Simulation summary

PBEsol+SOC predicts that sodium indium titanium chloride (NaIn<sub>2</sub>TiCl<sub>6</sub>) (space group R-3, rhombohedral) has a magnetic moment of 0.10 μB per atom.